| compound | case | functional | remark | relative energy ΔE referenced to 0.5 perovskite CaTiO3 and 0.5 perovskite SrHfO3 [meV per formula unit] |
|---|---|---|---|---|
| (Sr, Hf) co-substituted perovskite CaTiO3 (4 Sr on Ca sites and 4 Hf on Ti sites per 8 formula units) | a single unstressed quasi-random cell | DFT-LDA | not checked against measurements; the perovskite cell's tilts and polarity may come from its cation order | 126.7 |